Relaxed structures from a DFT study of RhF6 adsorbed on Rh(111) precovered with 9.9 O per nm²

They can include metastable forms and reference structures, such as a clean host or a free molecule. Learned potentials proposed many of the starting structures, and made any amorphous part.

A slab (F6O10Rh65, net moment 1.2 μB), relaxed in rev-vdW-DF2 with the first 32 atoms held:
81
Lattice="10.7803 0 0 -5.3901 9.336 0 0 0 25" pbc="T T F"
Rh 0 1.556 6
Rh 2.695 1.556 6
Rh 5.39 1.556 6
Rh 8.085 1.556 6
Rh -1.347 3.89 6
Rh 1.347 3.89 6
Rh 4.043 3.89 6
Rh 6.738 3.89 6
Rh -2.695 6.224 6
Rh 0 6.224 6
Rh 2.695 6.224 6
Rh 5.39 6.224 6
Rh -4.043 8.558 6
Rh -1.348 8.558 6
Rh 1.348 8.558 6
Rh 4.043 8.558 6
Rh 1.347 0.778 8.2
Rh 4.043 0.778 8.2
Rh 6.738 0.778 8.2
Rh 9.433 0.778 8.2
Rh 0 3.112 8.2
Rh 2.695 3.112 8.2
Rh 5.39 3.112 8.2
Rh 8.085 3.112 8.2
Rh -1.347 5.446 8.2
Rh 1.347 5.446 8.2
Rh 4.043 5.446 8.2
Rh 6.738 5.446 8.2
Rh -2.695 7.78 8.2
Rh 0 7.78 8.2
Rh 2.695 7.78 8.2
Rh 5.39 7.78 8.2
Rh 5.391 0.005 10.371
Rh -1.34 2.331 10.371
Rh 1.343 2.327 10.37
Rh 4.05 2.33 10.371
Rh 6.734 2.331 10.371
Rh -2.696 4.676 10.37
Rh 0 4.668 10.359
Rh 2.698 4.675 10.37
Rh 5.389 4.674 10.377
Rh -1.354 6.999 10.37
Rh 1.354 6.997 10.371
Rh 4.054 7.011 10.389
Rh 6.726 7.009 10.385
Rh -2.701 9.334 10.377
Rh 2.697 9.335 10.382
Rh 5.388 9.322 10.389
Rh -1.313 3.915 12.529
Rh 1.311 3.911 12.531
Rh -0.005 6.182 12.529
Rh -0.006 1.586 12.612
Rh 2.698 1.605 12.587
Rh 8.074 1.612 12.581
Rh 4.001 3.863 12.588
Rh 6.773 3.866 12.589
Rh -2.68 6.215 12.605
Rh 2.666 6.214 12.612
Rh -1.31 8.539 12.589
Rh 1.293 8.54 12.581
Rh 5.384 1.56 12.824
Rh 5.383 6.174 12.854
Rh -4.003 8.59 12.854
Rh 3.983 8.592 12.87
O 1.374 0.96 13.884
O 9.393 0.965 13.885
O 3.93 2.399 13.913
O 6.839 2.401 13.908
O 3.898 5.332 13.884
O 6.87 5.336 13.884
O -2.533 7.721 13.884
O 2.513 7.721 13.885
O -0.007 9.214 13.908
O 5.384 7.784 13.983
F -1.401 3.867 14.596
F 1.385 3.866 14.597
F -0.007 6.28 14.596
Rh -0.008 4.672 15.797
F -0.01 3.12 16.814
F -1.353 5.449 16.811
F 1.335 5.448 16.813

A slab (F6O10Rh65, net moment 1.2 μB), relaxed in rev-vdW-DF2 with the first 32 atoms held:
81
Lattice="10.7803 0 0 -5.3901 9.336 0 0 0 25" pbc="T T F"
Rh 0 1.556 6
Rh 2.695 1.556 6
Rh 5.39 1.556 6
Rh 8.085 1.556 6
Rh -1.347 3.89 6
Rh 1.347 3.89 6
Rh 4.043 3.89 6
Rh 6.738 3.89 6
Rh -2.695 6.224 6
Rh 0 6.224 6
Rh 2.695 6.224 6
Rh 5.39 6.224 6
Rh -4.043 8.558 6
Rh -1.348 8.558 6
Rh 1.348 8.558 6
Rh 4.043 8.558 6
Rh 1.347 0.778 8.2
Rh 4.043 0.778 8.2
Rh 6.738 0.778 8.2
Rh 9.433 0.778 8.2
Rh 0 3.112 8.2
Rh 2.695 3.112 8.2
Rh 5.39 3.112 8.2
Rh 8.085 3.112 8.2
Rh -1.347 5.446 8.2
Rh 1.347 5.446 8.2
Rh 4.043 5.446 8.2
Rh 6.738 5.446 8.2
Rh -2.695 7.78 8.2
Rh 0 7.78 8.2
Rh 2.695 7.78 8.2
Rh 5.39 7.78 8.2
Rh 5.391 4.678 10.347
Rh -2.703 9.331 10.347
Rh -1.344 2.333 10.382
Rh 1.348 2.333 10.382
Rh 4.042 2.334 10.368
Rh 6.747 2.335 10.366
Rh -2.689 4.667 10.379
Rh 0 4.668 10.38
Rh 2.696 4.668 10.382
Rh -1.343 6.997 10.379
Rh 1.351 7 10.382
Rh 4.054 7.01 10.391
Rh 6.73 7.007 10.388
Rh 0.004 9.328 10.366
Rh 2.699 9.334 10.352
Rh 5.389 9.323 10.391
Rh -1.337 3.904 12.545
Rh 1.328 3.902 12.547
Rh -0.006 6.208 12.546
Rh -0.008 1.613 12.602
Rh 2.679 1.604 12.612
Rh 5.38 1.562 12.637
Rh 8.097 1.607 12.607
Rh 3.994 3.88 12.611
Rh 6.772 3.878 12.609
Rh -2.658 6.203 12.597
Rh 2.642 6.203 12.602
Rh -1.32 8.534 12.61
Rh 1.309 8.523 12.607
Rh 5.38 6.193 12.886
Rh -4.02 8.582 12.886
Rh 3.997 8.585 12.914
O 4.024 0.773 13.811
O 6.751 0.771 13.795
O 5.386 3.131 13.811
O 1.34 0.98 13.884
O 9.429 0.99 13.894
O 3.864 5.352 13.884
O 6.905 5.351 13.879
O -2.529 7.683 13.879
O 2.51 7.678 13.894
O 5.388 7.781 14.012
F -1.399 3.872 14.617
F 1.379 3.87 14.62
F -0.009 6.277 14.618
Rh -0.011 4.674 15.819
F -0.013 3.122 16.838
F 1.332 5.449 16.838
F -1.356 5.451 16.835

A slab (O10Rh64), relaxed in rev-vdW-DF2 with the first 32 atoms held:
74
Lattice="10.7803 0 0 -5.3901 9.336 0 0 0 25" pbc="T T F"
Rh 0 1.556 6
Rh 2.695 1.556 6
Rh 5.39 1.556 6
Rh 8.085 1.556 6
Rh -1.347 3.89 6
Rh 1.347 3.89 6
Rh 4.043 3.89 6
Rh 6.738 3.89 6
Rh -2.695 6.224 6
Rh 0 6.224 6
Rh 2.695 6.224 6
Rh 5.39 6.224 6
Rh -4.043 8.558 6
Rh -1.348 8.558 6
Rh 1.348 8.558 6
Rh 4.043 8.558 6
Rh 1.347 0.778 8.2
Rh 4.043 0.778 8.2
Rh 6.738 0.778 8.2
Rh 9.433 0.778 8.2
Rh 0 3.112 8.2
Rh 2.695 3.112 8.2
Rh 5.39 3.112 8.2
Rh 8.085 3.112 8.2
Rh -1.347 5.446 8.2
Rh 1.347 5.446 8.2
Rh 4.043 5.446 8.2
Rh 6.738 5.446 8.2
Rh -2.695 7.78 8.2
Rh 0 7.78 8.2
Rh 2.695 7.78 8.2
Rh 5.39 7.78 8.2
Rh -0.001 4.669 10.335
Rh 1.351 2.322 10.371
Rh 4.041 2.335 10.371
Rh 6.746 2.335 10.371
Rh 9.434 2.322 10.372
Rh 2.707 4.672 10.371
Rh 5.391 4.68 10.354
Rh 8.077 4.672 10.368
Rh -1.355 7.008 10.368
Rh 1.359 7.008 10.373
Rh 4.055 7.009 10.402
Rh 6.727 7.008 10.398
Rh -2.705 9.33 10.354
Rh 0.004 9.328 10.371
Rh 2.701 9.332 10.357
Rh 5.39 9.322 10.402
Rh -1.308 3.92 12.504
Rh 1.299 3.919 12.507
Rh -0.006 6.176 12.504
Rh -0.009 1.645 12.634
Rh 2.666 1.618 12.615
Rh 5.378 1.563 12.63
Rh 8.105 1.622 12.613
Rh 3.975 3.884 12.615
Rh 6.789 3.882 12.615
Rh -2.632 6.188 12.63
Rh 2.614 6.188 12.634
Rh -1.315 8.519 12.615
Rh 1.301 8.508 12.613
Rh 5.379 6.198 12.86
Rh -4.025 8.581 12.861
Rh 4.001 8.582 12.883
O 4.022 0.773 13.803
O 6.749 0.772 13.788
O 5.385 3.133 13.803
O 1.343 0.981 13.898
O 9.423 0.988 13.907
O 3.864 5.349 13.898
O 6.902 5.348 13.894
O -2.527 7.687 13.894
O 2.509 7.684 13.907
O 5.387 7.782 14
